DFT (r2SCAN) gives Pr2Zn3Ge6 [Cmcm] a mean Bader effective charge QB of Pr of 1.49 e, a mean Bader effective charge QB of Zn of 0.11 e and a mean Bader effective charge QB of Ge of -0.55 e.